Computed values

## a free-standing (101) film of 8 cation layers cut from tetragonal (P42/nmc) ZrO2, indexed on a 3.6 × 3.6 × 5.2 Å cell, with 4 × (O replaced by 2 F) on each face per 45 Å² cell
r²SCAN on r²SCAN+rVV10 geometries results
remark: not checked against measurements; it may have no barrier to the lower form; only metastable
magnitude of the difference between its faces' vacuum levels: 0.85 eV

## free-standing rutile (P42/mnm) GeO2(101) slab with 6 cation layers, 2×1 periodicity, 2 × (oxygen exchanged for NH) on each of the two faces per 46 Å² cell
r²SCAN+rVV10 results
remark: not checked against measurements; sensitive to the arrangement of H
magnitude of the difference between its faces' vacuum levels: 0.00 eV
change in ionisation energy from the bare film (from the bulk band edge, mean of both faces): -0.43 eV

## free-standing rutile (P42/mnm) SnO2(110) slab with 4 cation layers, 2×1 supercell, 4 HF adsorbed on each surface per 43 Å² cell
r²SCAN on r²SCAN+rVV10 geometries results
remark: not checked against measurements; some molecules are loosely bound and turn easily; sensitive to the arrangement of H
magnitude of the difference between its faces' vacuum levels: 0.00 eV

## unsupported (100)-oriented slab of 6 cation layers from the P42/mnm body-centred tetragonal polymorph of ZnO, Miller indices referred to a 5.5 × 5.5 × 3.3 Å cell, 2×1 surface cell, 4 H2O adsorbed per 36 Å² cell on each surface
LDA on r²SCAN+rVV10 geometries results
remark: not checked against measurements; some molecules are loosely bound and turn easily; sensitive to the arrangement of H
magnitude of the difference between its faces' vacuum levels: 0.00 eV

## substrate-free Hf0.5Zr0.5O2 film 8 cation layers thick, cut parallel to the (100) plane of the tetragonal P42/nmc crystal, 3.6 x 3.6 x 5.2 Å reference cell for hkl, interleaved Hf and Zr planes, top and bottom surfaces each with 1 NH3 adsorbed per 37 Å² cell
PBEsol on r²SCAN+rVV10 geometries results
remark: not checked against measurements; it may have no barrier to the lower form; sensitive to the arrangement of H; only metastable
magnitude of the difference between its faces' vacuum levels: 0.00 eV

## a free-standing (0001) film of 4 cation layers cut from hexagonal (P-3m1) La2O3, indexed on a 3.9 × 3.9 × 6.1 Å cell, 2×2 cell, with 5 HF taken up on each face per 53 Å² cell
r²SCAN on r²SCAN+rVV10 geometries results
remark: not checked against measurements; the film left that phase as it relaxed, and what it became depends on the search; the phase may yet survive in DFT; sensitive to the arrangement of H
magnitude of the difference between its faces' vacuum levels: 0.01 eV